Simulation summary

Compound & Space group & Case & Theory & Net moment [μB per atom] & expt. \\
\hline
WCr2PtC & P4/mmm & +1% biaxial strain in the (001) plane & r2SCAN & 0.00 & - \\
FeNi2Ga & I4/mmm & on the lattice of FePt2Ga & v2-sregTM & 1.04 & unstrained FeNi2Ga (orthorhombic martensite): saturation moment per atom = 0.792 μB (5 K) \\
SmFeGe & P4/nmm & - & PBEsol & 1.92 & - \\
Cs2RbFeF6 & #87 & moments aligned ferromagnetically & LDA & 0.50 & - \\